We ran r2SCAN with HSE06 band edges on nickel replacing indium in ordered In₀.₁₂₅Al₀.₈₇₅N (Cm) (an ordered alloy) (remark: a charge may not be stable; this method missed its lab check) and found that its highest stable charge state is 2 e.
When nickel replacing aluminum in α-AlF₃ is calculated with DD-RSH-CAM (remark: a further charge may be stable; this method missed its lab check), the highest stable charge state is 1 e and the lowest stable defect charge state is -1 e.
When Ga on Ti's site in rhombohedral BaTiO3 (R3m) is calculated with DFT-HSE06 (remark: not checked against measurements), the highest stable charge state is 1 e and the lowest stable defect charge state is -1 e.
When a substitutional arsenic dopant in diamond cubic Si is calculated with DD-RSH-CAM (remark: a further charge may be stable; this method missed its lab check), the highest stable charge state is 1 e and the lowest stable defect charge state is 0.00 e.
When La on Ge's site in diamond-cubic Ge (Fd-3m) is calculated with DD-RSH-CAM (remark: a further charge may be stable; this method missed its lab check), the highest stable charge state is 1 e and the lowest stable defect charge state is -1 e.
We ran DD-RSH-CAM on gold replacing germanium in zinc-blende Ge₀.₅Si₀.₅ and found that its highest stable charge state is 1 e.
When phosphorus at an interstitial site in h-BN is calculated with DD-RSH-CAM (remark: a lower state may be missing; a further charge may be stable; this method missed its lab check), the highest stable charge state is 3 e and the lowest stable defect charge state is -2 e.
When phosphorus replacing tellurium in paratellurite (TeO₂) is calculated with r2SCAN with HSE06 band edges (remark: this method missed its lab check), the highest stable charge state is 1 e and the lowest stable defect charge state is -1 e.
When germanium replacing antimony in zinc-blende GaSb (F-43m) is calculated with DD-RSH-CAM (remark: this method missed its lab check), the highest stable charge state is 0.00 e and the lowest stable defect charge state is -1 e.
When Nb on Si's site in α-quartz SiO2 (P3221) is calculated with DD-RSH-CAM (remark: this method missed its lab check), the highest stable charge state is 1 e.
When lanthanum replacing germanium in ordered GeSe₀.₇₅S₀.₂₅ (P-1) (an ordered alloy, on the 2i site with 1 S + 2 Se neighbours at a mean 2.53 Å) is calculated with r2SCAN+rVV10 with HSE06 band edges (remark: a further charge may be stable; this method missed its lab check), the highest stable charge state is 1 e and the lowest stable defect charge state is 0.00 e.
We ran r2SCAN+rVV10 with HSE06 band edges on Sn on Te's site in rhombohedral Sb2Te3 (R-3m) (on the 6c site with 3 Sb neighbours at a mean 3.00 Å) (remark: a lower state may be missing; a further charge may be stable; this method missed its lab check) and found that its highest stable charge state is 0.00 e and its lowest stable defect charge state is -2 e.
When tin replacing magnesium in rock-salt MgO is calculated with DFT-HSE06 (remark: a further charge may be stable), the highest stable charge state is 2 e and the lowest stable defect charge state is 0.00 e.
We ran DFT-HSE06 on Ta on Zr's site in monoclinic ZrO2 (P21/c) (remark: a lower state may be missing; a further charge may be stable; this method missed its lab check) and found that its highest stable charge state is 1 e and its lowest stable defect charge state is -1 e.
We ran DD-RSH-CAM on C on In's site in bixbyite In2O3 (Ia-3) (on the 24d site with 6 O neighbours at a mean 2.19 Å) (remark: this method missed its lab check) and found that its highest stable charge state is 1 e and its lowest stable defect charge state is 0.00 e.
We ran DFT-HSE06 on iridium replacing gallium in Ga1 In1 O4 Zn1 (R3m) (remark: a charge may not be stable; the carriers may be the host's own) and found that its highest stable charge state is 3 e.